Computed values

formula  space group  method  transverse speed of sound in a polycrystal [km/s]  elastic Debye temperature [K]
N₃NbTa₅  Cm, No. 8  PET-OMAD-S (machine-learned potential)  2.893  407.9